First-principles data

Q: What does DFT-HSE06 give for ScPt2Al in Fm-3m?
A: The volume is 16 Å³ per atom.